DFT results

Within Boltzmann equation in PET-MAD, on a structure that the potential relaxed and DFT didn't, Li4ZrW4N8 (P-31m) (temperature: 300) is found to have a MLIP-BTE ⟨κ_lat⟩ at room temperature of 26.09 W/(m·K), a phonon thermal conductivity in the direction of highest conductivity at room temperature from Boltzmann transport calculations with an ML potential of 35.90 W/(m·K), a κ_L along the lowest-κ direction at room temperature (MLIP, BTE) of 6.48 W/(m·K), a ratio of maximum to minimum directional lattice thermal conductivity at room temperature from the Boltzmann transport equation with a machine learning interatomic potential of 5.54, an average isotopically pure lattice thermal conductivity at room temperature (BTE, machine-learning potential) of 28.15 W/(m·K) and an average phonon broadening relative to mode frequency at room temperature from the BTE with a machine-learning force field of 0.66 %. Within Boltzmann equation in PET-OMat, on a structure that the potential relaxed and DFT didn't, orthorhombic gadolinium palladium oxide (Gd2PdO4) (Cmce) (temperature: 300) is found to have a MLIP-BTE ⟨κ_lat⟩ at room temperature of 9.26 W/(m·K), a phonon thermal conductivity in the direction of highest conductivity at room temperature from Boltzmann transport calculations with an ML potential of 11.56 W/(m·K), a κ_L along the lowest-κ direction at room temperature (MLIP, BTE) of 5.60 W/(m·K), a ratio of maximum to minimum directional lattice thermal conductivity at room temperature from the Boltzmann transport equation with a machine learning interatomic potential of 2.06, an average isotopically pure lattice thermal conductivity at room temperature (BTE, machine-learning potential) of 9.41 W/(m·K) and an average phonon broadening relative to mode frequency at room temperature from the BTE with a machine-learning force field of 1.92 %. Within Boltzmann equation in PET-MAD, on a structure that the potential relaxed and DFT didn't, rhombohedral ordered MgSe0.5S0.5 (R-3m) (temperature: 300) is found to have a MLIP-BTE ⟨κ_lat⟩ at room temperature of 5.06 W/(m·K), a phonon thermal conductivity in the direction of highest conductivity at room temperature from Boltzmann transport calculations with an ML potential of 5.06 W/(m·K), a κ_L along the lowest-κ direction at room temperature (MLIP, BTE) of 5.06 W/(m·K), a ratio of maximum to minimum directional lattice thermal conductivity at room temperature from the Boltzmann transport equation with a machine learning interatomic potential of 1.00, an average isotopically pure lattice thermal conductivity at room temperature (BTE, machine-learning potential) of 5.20 W/(m·K) and an average phonon broadening relative to mode frequency at room temperature from the BTE with a machine-learning force field of 2.36 %. Within Boltzmann equation in PET-MAD, on a structure that the potential relaxed and DFT didn't, CrV2SiO10 (P-4) (temperature: 300) is found to have a MLIP-BTE ⟨κ_lat⟩ at room temperature of 4.79 W/(m·K), a phonon thermal conductivity in the direction of highest conductivity at room temperature from Boltzmann transport calculations with an ML potential of 6.26 W/(m·K), a κ_L along the lowest-κ direction at room temperature (MLIP, BTE) of 1.85 W/(m·K), a ratio of maximum to minimum directional lattice thermal conductivity at room temperature from the Boltzmann transport equation with a machine learning interatomic potential of 3.39, an average isotopically pure lattice thermal conductivity at room temperature (BTE, machine-learning potential) of 4.80 W/(m·K) and an average phonon broadening relative to mode frequency at room temperature from the BTE with a machine-learning force field of 2.01 %. Within Boltzmann equation in PET-MAD, on a structure that the potential relaxed and DFT didn't, La6WO12 (R-3) (temperature: 300) is found to have a MLIP-BTE ⟨κ_lat⟩ at room temperature of 2.90 W/(m·K), a phonon thermal conductivity in the direction of highest conductivity at room temperature from Boltzmann transport calculations with an ML potential of 3.37 W/(m·K), a κ_L along the lowest-κ direction at room temperature (MLIP, BTE) of 2.67 W/(m·K), a ratio of maximum to minimum directional lattice thermal conductivity at room temperature from the Boltzmann transport equation with a machine learning interatomic potential of 1.26, an average isotopically pure lattice thermal conductivity at room temperature (BTE, machine-learning potential) of 2.90 W/(m·K) and an average phonon broadening relative to mode frequency at room temperature from the BTE with a machine-learning force field of 3.40 %. monoclinic CuAuSiTe3 (Cc) (temperature: 300) was studied in Boltzmann equation in PET-MAD, on a structure that the potential relaxed and DFT didn't, where its MLIP-BTE ⟨κ_lat⟩ at room temperature equals 0.38 W/(m·K), its phonon thermal conductivity in the direction of highest conductivity at room temperature from Boltzmann transport calculations with an ML potential equals 0.42 W/(m·K), its κ_L along the lowest-κ direction at room temperature (MLIP, BTE) equals 0.32 W/(m·K), its ratio of maximum to minimum directional lattice thermal conductivity at room temperature from the Boltzmann transport equation with a machine learning interatomic potential equals 1.33, its average isotopically pure lattice thermal conductivity at room temperature (BTE, machine-learning potential) equals 0.39 W/(m·K) and its average phonon broadening relative to mode frequency at room temperature from the BTE with a machine-learning force field equals 6.77 %. Within Boltzmann equation in PET-OMat, on a structure that the potential relaxed and DFT didn't, orthorhombic calcium chromium vanadium oxide (CaCr2VO6) (Cmc21) (temperature: 300) is found to have a MLIP-BTE ⟨κ_lat⟩ at room temperature of 6.82 W/(m·K), a phonon thermal conductivity in the direction of highest conductivity at room temperature from Boltzmann transport calculations with an ML potential of 8.84 W/(m·K), a κ_L along the lowest-κ direction at room temperature (MLIP, BTE) of 2.81 W/(m·K), a ratio of maximum to minimum directional lattice thermal conductivity at room temperature from the Boltzmann transport equation with a machine learning interatomic potential of 3.15, an average isotopically pure lattice thermal conductivity at room temperature (BTE, machine-learning potential) of 6.87 W/(m·K) and an average phonon broadening relative to mode frequency at room temperature from the BTE with a machine-learning force field of 1.65 %. Within Boltzmann equation in PET-MAD, on a structure that the potential relaxed and DFT didn't, orthorhombic yttrium titanium oxide (Y2TiO5) (Pnma) (temperature: 300) is found to have a MLIP-BTE ⟨κ_lat⟩ at room temperature of 6.75 W/(m·K), a phonon thermal conductivity in the direction of highest conductivity at room temperature from Boltzmann transport calculations with an ML potential of 9.92 W/(m·K), a κ_L along the lowest-κ direction at room temperature (MLIP, BTE) of 4.19 W/(m·K), a ratio of maximum to minimum directional lattice thermal conductivity at room temperature from the Boltzmann transport equation with a machine learning interatomic potential of 2.37, an average isotopically pure lattice thermal conductivity at room temperature (BTE, machine-learning potential) of 6.75 W/(m·K) and an average phonon broadening relative to mode frequency at room temperature from the BTE with a machine-learning force field of 2.00 %. Within Boltzmann equation in PET-MAD, on a structure that the potential relaxed and DFT didn't, cubic HfOSe (P213) (temperature: 300) is found to have a MLIP-BTE ⟨κ_lat⟩ at room temperature of 7.13 W/(m·K), a phonon thermal conductivity in the direction of highest conductivity at room temperature from Boltzmann transport calculations with an ML potential of 7.13 W/(m·K), a κ_L along the lowest-κ direction at room temperature (MLIP, BTE) of 7.13 W/(m·K), a ratio of maximum to minimum directional lattice thermal conductivity at room temperature from the Boltzmann transport equation with a machine learning interatomic potential of 1.00, an average isotopically pure lattice thermal conductivity at room temperature (BTE, machine-learning potential) of 7.29 W/(m·K) and an average phonon broadening relative to mode frequency at room temperature from the BTE with a machine-learning force field of 0.69 %. tetragonal zirconium iridium tin telluride (Zr2Ir2SnTe) (P-4m2) (temperature: 300) was studied in Boltzmann equation in PET-MAD, on a structure that the potential relaxed and DFT didn't, where its MLIP-BTE ⟨κ_lat⟩ at room temperature equals 9.44 W/(m·K), its phonon thermal conductivity in the direction of highest conductivity at room temperature from Boltzmann transport calculations with an ML potential equals 9.55 W/(m·K), its κ_L along the lowest-κ direction at room temperature (MLIP, BTE) equals 9.22 W/(m·K), its ratio of maximum to minimum directional lattice thermal conductivity at room temperature from the Boltzmann transport equation with a machine learning interatomic potential equals 1.04, its average isotopically pure lattice thermal conductivity at room temperature (BTE, machine-learning potential) equals 9.70 W/(m·K) and its average phonon broadening relative to mode frequency at room temperature from the BTE with a machine-learning force field equals 0.64 %. Within Boltzmann equation in PET-OMat, on a structure that the potential relaxed and DFT didn't, orthorhombic copper platinum oxide (CuPtO2) (Pmna) (temperature: 300, grain: 50) is found to have a MLIP-BTE ⟨κ_lat⟩ at room temperature of 26.94 W/(m·K), a phonon thermal conductivity in the direction of highest conductivity at room temperature from Boltzmann transport calculations with an ML potential of 34.37 W/(m·K), a κ_L along the lowest-κ direction at room temperature (MLIP, BTE) of 18.68 W/(m·K), a ratio of maximum to minimum directional lattice thermal conductivity at room temperature from the Boltzmann transport equation with a machine learning interatomic potential of 1.84, an average isotopically pure lattice thermal conductivity at room temperature (BTE, machine-learning potential) of 27.34 W/(m·K) and an average phonon broadening relative to mode frequency at room temperature from the BTE with a machine-learning force field of 1.17 %. Na3VO4 (Pmn21) (temperature: 300) was studied in Boltzmann equation in PET-MAD, on a structure that the potential relaxed and DFT didn't, where its MLIP-BTE ⟨κ_lat⟩ at room temperature equals 3.28 W/(m·K), its phonon thermal conductivity in the direction of highest conductivity at room temperature from Boltzmann transport calculations with an ML potential equals 3.73 W/(m·K), its κ_L along the lowest-κ direction at room temperature (MLIP, BTE) equals 2.54 W/(m·K), its ratio of maximum to minimum directional lattice thermal conductivity at room temperature from the Boltzmann transport equation with a machine learning interatomic potential equals 1.47, its average isotopically pure lattice thermal conductivity at room temperature (BTE, machine-learning potential) equals 3.28 W/(m·K) and its average phonon broadening relative to mode frequency at room temperature from the BTE with a machine-learning force field equals 4.32 %. Within Boltzmann equation in PET-MAD, on a structure that the potential relaxed and DFT didn't, tetragonal KLi2Al3As2P2 (I-4m2) (temperature: 300) is found to have a MLIP-BTE ⟨κ_lat⟩ at room temperature of 5.32 W/(m·K), a phonon thermal conductivity in the direction of highest conductivity at room temperature from Boltzmann transport calculations with an ML potential of 7.18 W/(m·K), a κ_L along the lowest-κ direction at room temperature (MLIP, BTE) of 1.60 W/(m·K), a ratio of maximum to minimum directional lattice thermal conductivity at room temperature from the Boltzmann transport equation with a machine learning interatomic potential of 4.50, an average isotopically pure lattice thermal conductivity at room temperature (BTE, machine-learning potential) of 5.38 W/(m·K) and an average phonon broadening relative to mode frequency at room temperature from the BTE with a machine-learning force field of 1.32 %. Within Boltzmann equation in PET-MAD, on a structure that the potential relaxed and DFT didn't, rhombohedral copper gallium aluminum oxide (Cu2GaAlO4) (R-3m) (temperature: 300) is found to have a MLIP-BTE ⟨κ_lat⟩ at room temperature of 31.50 W/(m·K), a phonon thermal conductivity in the direction of highest conductivity at room temperature from Boltzmann transport calculations with an ML potential of 40.45 W/(m·K), a κ_L along the lowest-κ direction at room temperature (MLIP, BTE) of 27.03 W/(m·K), a ratio of maximum to minimum directional lattice thermal conductivity at room temperature from the Boltzmann transport equation with a machine learning interatomic potential of 1.50, an average isotopically pure lattice thermal conductivity at room temperature (BTE, machine-learning potential) of 32.56 W/(m·K) and an average phonon broadening relative to mode frequency at room temperature from the BTE with a machine-learning force field of 1.27 %. orthorhombic ordered SnSe0.2S0.8 (Cmc21) (temperature: 300) was studied in Boltzmann equation in PET-MAD, on a structure that the potential relaxed and DFT didn't, where its MLIP-BTE ⟨κ_lat⟩ at room temperature equals 1.89 W/(m·K), its phonon thermal conductivity in the direction of highest conductivity at room temperature from Boltzmann transport calculations with an ML potential equals 3.03 W/(m·K), its κ_L along the lowest-κ direction at room temperature (MLIP, BTE) equals 0.79 W/(m·K), its ratio of maximum to minimum directional lattice thermal conductivity at room temperature from the Boltzmann transport equation with a machine learning interatomic potential equals 3.83, its average isotopically pure lattice thermal conductivity at room temperature (BTE, machine-learning potential) equals 1.91 W/(m·K) and its average phonon broadening relative to mode frequency at room temperature from the BTE with a machine-learning force field equals 2.17 %. Within Boltzmann equation in PET-MAD, on a structure that the potential relaxed and DFT didn't, VO2F (Cmcm) (temperature: 300) is found to have a MLIP-BTE ⟨κ_lat⟩ at room temperature of 5.38 W/(m·K), a phonon thermal conductivity in the direction of highest conductivity at room temperature from Boltzmann transport calculations with an ML potential of 7.93 W/(m·K), an average isotopically pure lattice thermal conductivity at room temperature (BTE, machine-learning potential) of 5.39 W/(m·K), an average phonon broadening relative to mode frequency at room temperature from the BTE with a machine-learning force field of 6.10 %, a coherence fraction κ_C/κ_L at room temperature (MLIP, BTE) of 13.00 % and a 4ph share of the total scattering rate of heat-carrying phonons at room temperature (phonon BTE with an ML potential) of 16.0 %.